Compound; Case; Functional; Remark; Et − Ev (0/-1), Al0.25Ga0.75N [eV]; (0/-1) charge transition level below the CBM of Al0.25Ga0.75N [eV]; 0/-1 CTL referenced to the VBM of amorphous Si3N4 [eV]; E_CBM(a-Si3N4) − ε(0/-1) [eV]
interstitial H near the interface of Si3N4 on the polar faces of Al0.25Ga0.75N; 2.0 Å into the Al0.25Ga0.75N from interface 2, the N face, (000-1), of Al0.25Ga0.75N against Si3N4, bonded to 1 N at charge +1, bonded to 3 Al at charge -1; DFT-HSE06; "one site in one model; a metastable level; this method missed its lab check"; 1.84; 1.88; 1.38; 3.07